According to HSE06 hybrid DFT, InSb2S4Cl (space group C2/m) has a theoretical smallest valence-to-conduction band separation at the same k-point of 1.94 eV.